crystal	symmetry	case	method	result	observed
tetragonal FeSe (ferrous selenide)	P4/nmm, #129	on the lattice of FeTe	rVV10	lowest Γ-point phonon frequency excluding acoustic modes (imaginary reported as negative) 134.1 1/cm	-
orthorhombic HfWSi4	Amm2, #38	-	MACE-MPA-0 (machine-learned potential)	lowest Γ-point phonon frequency excluding acoustic modes (imaginary reported as negative) 54.66 1/cm	-
cubic Ag3Sn	Pm-3m, #221	on the lattice of Pt3Sn	DFT-PBE	lowest Γ-point phonon frequency excluding acoustic modes (imaginary reported as negative) 118.2 1/cm	-
SnSiO4	F-43m	-	rigid-ion Morse (force field)	lowest Γ-point phonon frequency excluding acoustic modes (imaginary reported as negative) 76.59 1/cm	-
cubic Fe5Mo3	Im-3m, #229	-	EAM (force field)	lowest Γ-point phonon frequency excluding acoustic modes (imaginary reported as negative) 123.2 1/cm	-
GaN (gallium(III) nitride)	-	+1% uniaxial strain along [11-20]	DFT-PBEsol	lowest Γ-point phonon frequency excluding acoustic modes (imaginary reported as negative) 136.1 1/cm; mean electronic dielectric constant ε_∞ 5.928; direction-averaged n(0) 2.435	unstrained GaN (hexagonal, P63mc): electronic permittivity 5.35 (298 K), refractive index 2.33 (at 1240 nm, at 1 eV)
rhombohedral K2LiOs2O6	R-3, #148	-	SevenNet-l3i5 (machine-learned potential)	lowest Γ-point phonon frequency excluding acoustic modes (imaginary reported as negative) 76.41 1/cm	-
rhombohedral GeC (germanium carbide)	R-3m, #166	on the lattice of SiC	DFT-PBE	lowest Γ-point phonon frequency excluding acoustic modes (imaginary reported as negative) 126.2 1/cm	-
tetragonal Ag2CuAl	P4/mmm, #123	at 8 GPa	EAM (force field)	lowest Γ-point phonon frequency excluding acoustic modes (imaginary reported as negative) 120.1 1/cm	-
fluorite-type magnesium fluoride	-	-	DFT-PBEsol	lowest Γ-point phonon frequency excluding acoustic modes (imaginary reported as negative) 257.2 1/cm; mean electronic dielectric constant ε_∞ 2.167; direction-averaged n(0) 1.472; birefringence n_∥ − n_⊥ relative to the optic axis 0.000	MgF2 (P42/mnm): refractive index 1.35 (at 4300 nm, Irtran-1), size of the birefringence 0.012 (single crystal, green light, optically positive); MgF2 (rutile, P42/mnm): electronic permittivity 1.9
orthorhombic Fe3Co2Ni7	Pmm2, #25	-	MACE-MPA-0 (machine-learned potential)	lowest Γ-point phonon frequency excluding acoustic modes (imaginary reported as negative) 108.6 1/cm	-
trigonal ZrMoN2	P-3m1, #164	-	DFT (LDA)	lowest Γ-point phonon frequency excluding acoustic modes (imaginary reported as negative) 182.1 1/cm	-
orthorhombic ordered Ge0.5Si0.5O2	Cmmm, #65	-	revPBE	lowest Γ-point phonon frequency excluding acoustic modes (imaginary reported as negative) 156.3 1/cm	-
trigonal MgZnPI	P3m1, #156	at 8 GPa	DFT-PBEsol	lowest Γ-point phonon frequency excluding acoustic modes (imaginary reported as negative) 70.47 1/cm	-
monoclinic ordered Ge0.5Si2.5N4	Pm, #6	+3% uniaxial strain along [010]	PET-MAD-S 1.6 (machine-learned potential)	lowest Γ-point phonon frequency excluding acoustic modes (imaginary reported as negative) 150.9 1/cm	-
trigonal TaZr2C2Si	P3m1, #156	-	PET-OMat-S (machine-learned potential)	lowest Γ-point phonon frequency excluding acoustic modes (imaginary reported as negative) 56.34 1/cm	-